With PW6B95-D3(BJ)//ωB97X-D3(BJ), we obtain for the gas-phase reaction HfCl4 + cyclo[NHSiH2NHSiH2] → Hf(NHSiH2NHSiH2Cl)Cl3 (second reactant: a molecular model of a silazane ring of two Si; surface modeled: silicon nitride) (remark: not checked against measurements; a structure keeps a stray imaginary mode) an enthalpic barrier at 298 K from infinitely separated reactants along the singlet reaction path of -23.3 kJ mol⁻¹.

With r2SCAN-D4//ωB97X-D3(BJ), we obtain for the gas-phase reaction Al(CH3CH(CH3)O)(CH3)2 + SiF(OH)(OSiH3)2 → Al(OSiF(OSiH3)2)(CH3CH(CH3)O)(CH3) + CH4 (second reactant: a molecular model of a silanol beside a fluoride; surface modeled: silica) (remark: not checked against measurements) an enthalpic barrier at 298 K from infinitely separated reactants along the singlet reaction path of -52.7 kJ mol⁻¹.

Calculations on the gas-phase reaction GaH2Et → GaH + C2H6 with r2SCAN-D4//PBE0-D3(BJ) (remark: not checked against measurements) yield a ΔH‡_298K for a single step of 200.3 kJ mol⁻¹.

Calculations on the gas-phase reaction SnH3(OH) → SnH2 + H2O with CCSD(T)//PBE0-D3(BJ) (remark: not checked against measurements) yield a ΔH‡_298K for a single step of 201.8 kJ mol⁻¹.

With PBE0-D3(BJ), we obtain for the gas-phase reaction Mo(NtBu)2(StBu)2 + SiH4 → Mo(NtBu)2H(StBu) + SiH3(StBu) (remark: not checked against measurements) a Δ‡H (one step, 298 K, from separated reactants) of 75.9 kJ mol⁻¹ and a single-step activation entropy from isolated reactants at T = 298 K, p = 1 bar of -157 J/(mol K).

Calculations on the gas-phase reaction Bi(OiPr)3 → BiH(OiPr)2 + Me2CO with CCSD(T)//PBE0-D3(BJ) (remark: not checked against measurements) yield a ΔH‡_298K for a single step of 153.5 kJ mol⁻¹.

Calculations on the gas-phase reaction Ge(OMe)4 + HF → GeF(OMe)3 + MeOH with CCSD(T)//PBE0-D3(BJ) (remark: not checked against measurements; the barrier from the reactants' complex may be much higher) yield a Δ‡H (one step, 298 K, from separated reactants) of 30.0 kJ mol⁻¹.

With CCSD(T)//PBE0-D3(BJ), we obtain for the gas-phase reaction Cd(OtBu)2 → Cd(OH)(OtBu) + Me2C=CH2 (remark: not checked against measurements) a ΔH‡_298K for a single step of 250.2 kJ mol⁻¹.

With ωB97M-V//ωB97X-D3(BJ), we obtain for the gas-phase reaction HCl + Si(OSiH3)3 → H + SiCl(OSiH3)3 (second reactant: a molecular model of an E′ centre, which is a threefold Si with an unpaired electron; surface modeled: silica) (remark: not checked against measurements) a 298 K activation enthalpy for the doublet channel measured from the separated-reactant asymptote of 34.1 kJ mol⁻¹.

With r2SCAN-D4//PBE0-D3(BJ), we obtain for the gas-phase reaction InH2I → InH + HI (remark: not checked against measurements; the saddle lies below the separated products) a ΔH‡_298K for a single step of 148.3 kJ mol⁻¹.

With r2SCAN+rVV10//PBE0-D3(BJ), we obtain for the gas-phase reaction Al(CH3CH(CH3)O)(N(CH3)2)2 → Al(CH3CH(CH2)O)(N(CH3)2) + HN(CH3)2 (remark: the same calculation in ωB97M-V missed its lab check on main-group barriers; the saddle lies below the separated products) an activation enthalpy ΔH‡ at 298 K, one step of 144.4 kJ mol⁻¹.

Calculations on the gas-phase reaction Sn(tBu)(NMe2)3 + NH3 → Sn(NH2)(NMe2)3 + isobutane with ωB97M(2)//PBE0-D3(BJ) (remark: not checked against measurements; the barrier from the reactants' complex may be much higher) yield a Δ‡H (one step, 298 K, from separated reactants) of 194.1 kJ mol⁻¹.

Calculations on the gas-phase reaction Al(C2H5)2(MeCp) → AlH(C2H5)(MeCp) + C2H4 with optB88-vdW//PBE0-D3(BJ) (remark: the same calculation in ωB97M-V missed its lab check on main-group barriers) yield an activation enthalpy ΔH‡ at 298 K, one step of 130.5 kJ mol⁻¹.

Calculations on the gas-phase abstraction pathway from SiCl(CH$_3$)$_3$ + H to SiCl(CH$_2$)(CH$_3$)$_2$ + H$_2$ with PW6B95-D3(BJ)//ωB97X-D3(BJ) (remark: the same calculation in ωB97M-V missed its lab check on activation energies) yield a 298 K activation enthalpy for the doublet channel measured from the separated-reactant asymptote of 29.8 kJ mol⁻¹.

Calculations on the addition reaction MoO$_2$I$_2$ + CH$_3$OH → MoO(CH$_3$O)(OH)I$_2$ in the gas phase with PW6B95-D3(BJ)//ωB97X-D3(BJ) (remark: not checked against measurements) yield an enthalpic barrier at 298 K from infinitely separated reactants along the singlet reaction path of 65.0 kJ mol⁻¹.

With ωB97M(2)//PBE0-D3(BJ), we obtain for the gas-phase reaction AlH(CH3)2 → Al(CH3) + CH4 (remark: the same calculation in ωB97M-V missed its lab check on main-group barriers) an activation enthalpy ΔH‡ at 298 K, one step of 319.1 kJ mol⁻¹.

Calculations on the reaction TiF$_4$(g) + SiHCl$_3$(g) → Ti(SiCl$_3$)F$_3$(g) + HF(g) with ωB97M-V//ωB97X-D3(BJ) (remark: not checked against measurements) yield an enthalpic barrier at 298 K from infinitely separated reactants along the singlet reaction path of 221.6 kJ mol⁻¹.

Calculations on the gas-phase reaction Te(NMe2)2 + H2O → Te(NMe2)(OH) + HNMe2 with ωB97M-V//PBE0-D3(BJ) (remark: not checked against measurements; the barrier from the reactants' complex may be much higher) yield a Δ‡H (one step, 298 K, from separated reactants) of 37.1 kJ mol⁻¹, an apparent Gibbs free energy barrier of the single step at 298 K and 1 bar, relative to infinitely separated reactants of 81 kJ mol⁻¹, an apparent Gibbs free energy barrier of the single step at 500 K and 1 bar, relative to infinitely separated reactants of 112 kJ mol⁻¹ and an apparent Gibbs free energy barrier of the single step at 700 K and 1 bar, relative to infinitely separated reactants of 141 kJ mol⁻¹.

Calculations on the gas-phase reaction Cu(OMe) → CuH + HCHO with CCSD(T)//PBE0-D3(BJ) (remark: not checked against measurements; a large T1 diagnostic) yield a ΔH‡_298K for a single step of 96.0 kJ mol⁻¹.

With ωB97M(2)//PBE0-D3(BJ), we obtain for the gas-phase reaction Si(CH3)3(N(C(CH3)(NCH(CH3)2))(CH(CH3)2)) → Si(CH3)3(N(C(CH3)(NH))(CH(CH3)2)) + CH3CHCH2 (remark: the same calculation in ωB97M-V missed its lab check on main-group barriers) an activation enthalpy ΔH‡ at 298 K, one step of 277.9 kJ mol⁻¹.

Calculations on the gas-phase oxidative addition WCp2 + H2 → WH2Cp2 with ωB97M-V//ωB97X-D3(BJ) (remark: this method missed its lab check on activation energies; spin-contaminated; strong spin-orbit coupling is left out) yield an enthalpic barrier at 298 K from infinitely separated reactants along the singlet reaction path of 41.2 kJ mol⁻¹.

With ωB97M-V//ωB97X-D3(BJ), we obtain for the gas-phase reaction HfCpCl3 + SiF(OSiH3)3 → HfCl3F + Si(OSiH3)3(cyclo[CHCHCHCHCH]) (second reactant: a molecular model of a fluoride; surface modeled: silica) (remark: not checked against measurements) an enthalpic barrier at 298 K from infinitely separated reactants along the singlet reaction path of 163.2 kJ mol⁻¹.

With optB88-vdW//PBE0-D3(BJ), we obtain for the gas-phase reaction AlH(CH3)2 → AlH(CH2) + CH4 (remark: the same calculation in ωB97M-V missed its lab check on main-group barriers) an activation enthalpy ΔH‡ at 298 K, one step of 292.7 kJ mol⁻¹.

Calculations on the gas-phase reaction W(OEt)6 → WH(OEt)5 + MeCHO with PBE0-D3(BJ) (remark: not checked against measurements) yield a ΔH‡_298K for a single step of 215.8 kJ mol⁻¹ and a ΔS‡ (298 K, 1 bar), one step of -13 J/(mol K).